Simulation summary

| compound | symmetry | system | functional | DOS within ~0.4 eV of EF [states/eV per atom] |
|---|---|---|---|---|
| HfZrAu₂Ge₄ | P4mm, no. 99 | germanium-site aluminum (Al_Ge) (next to 4 Au and 4 Hf), 1 in every 16 substituted | r2SCAN+SOC | 0.399 |
| TiPt | P4/mmm | neutral O interstitial, 32-atom cell | TASK | 0.858 |
| Rh₃Cu | I4/mmm, no. 139 | copper-site silver (Ag_Cu), 25% Ag-doped | DFT-r2SCAN | 1.437 |
| NbMo3C2N2 | P-6m2 | neutral N vacancy, 32-atom cell | DFT (LDA) | 0.337 |